Computed values

monoclinic ZrO2, Zr self-interstitial, net spin 1 μB at charge +3 and 0 μB at charge +2 | r2SCAN (remark: the host also self-traps holes; such energies were too low in their lab check) | vertical emission energy for recombination of a valence band hole with the defect in charge state +2: 2.11 eV | vertical valence-band-to-defect transition energy, initial charge +3: 3.50 eV